DFT results

According to DFT (LDA), MoCrS4 in P-6m2, No. 187 (ε_biax = +2.4% in the (0001) plane) has an E_strained − E_unstrained of 15.47 meV/atom and a half-trace of the in-plane stress tensor (compression negative) of 6.319 GPa.
According to GFN1-xTB (tight binding), ordered Sn0.25Ge0.75 in P6_3mc, No. 186 (ε_biax = +0.5% in the (0001) plane) (remark: without LO-TO splitting) has a highest phonon wavenumber at q = 0 (without LO–TO splitting) of 239 cm-1.
At the DFT (PBE) level, ZrSn3O8 in P3m1, No. 156 shows a formation enthalpy of -1.7 eV/atom.
According to DFT (PBE), TiAs in P6_3/mmc, No. 194 (relaxed from P63/mmc) has a second-order elastic constant C33 of 197.5 GPa, a second-order elastic constant C44 of 114.4 GPa, a ν (Hill average) of 0.248, a longitudinal sound speed in the polycrystalline material of 6.059 km/s, a polycrystalline transverse sound velocity of 3.506 km/s and a Debye temperature from elastic constants of 446.6 K.
At the PET-OMat-S (machine-learned potential) level, Mg3SSe2 in I-4m2 shows a formation enthalpy of -1.3 eV/atom.
According to DFT (r2SCAN), AuAlF4 in Cmmm, No. 65 has an electron effective mass m* of 0.81 m_e.
According to DFT (LDA), LiPtCdGa in F-43m, No. 216 has a mean density of states in a window of roughly ±0.2 eV centred on E_F of 0.285 states/eV per atom and an avg. Fermi velocity v_F of 11.07 10⁵ m/s.
According to PET-OMat-S (machine-learned potential), AgCuSn2 in P-6m2, No. 187 has a VRH shear modulus G of 15.78 GPa, an aggregate Young's modulus Y (VRH) of 43.53 GPa, a second-order elastic constant C11 of 77.28 GPa, a second-order elastic constant C12 of 63.14 GPa, a second-order elastic constant C13 of 41.97 GPa and a second-order elastic constant C33 of 92.29 GPa.